Calculated properties

Ga<sub>2</sub>AlPAs<sub>2</sub> (No. 44)
functional: PET-OMat-S (machine-learned potential)
VRH shear modulus G: 41.28 GPa
E<sub>VRH</sub>: 102.7 GPa
ν<sub>H</sub>: 0.244
H<sub>V</sub> (empirical estimate): 6.234 GPa
polycrystalline P-wave velocity: 5.365 km/s
S-wave velocity of the polycrystalline material: 3.123 km/s

GeSi<sub>13</sub> (No. 160), biaxial ε<sub>∥</sub> = +3.6%, (0001) plane
functional: PBEsol
calculated minimum direct energy gap: 0.478 eV

Sn<sub>3</sub>SiSe<sub>8</sub> (No. 71)
functional: PBE
remark: doubtful: the result may have an error that comes from the set-up or the analysis
average distance from the Se site to its first coordination shell: 2.635 Å

Sn<sub>5</sub>Ge<sub>3</sub>O<sub>8</sub> (No. 8), P = 1 GPa
functional: LDA
volume per atom: 15 A^3/atom